Zr₄CN₃ (P-1), neutral Zr vacancy defect (site 5 of 5), 32-atom cell by DFT-r2SCAN => average nearest-neighbor outward relaxation at the defect site 0.115 Å, maximum host-atom displacement Δr_max 0.139 Å
HfPdZn₄ (P4/mmm), neutral Pd-on-Zn antisite defect (13-fold site), 24-atom cell by DFT-r2SCAN => average nearest-neighbor outward relaxation at the defect site 0.009 Å, maximum host-atom displacement Δr_max 0.040 Å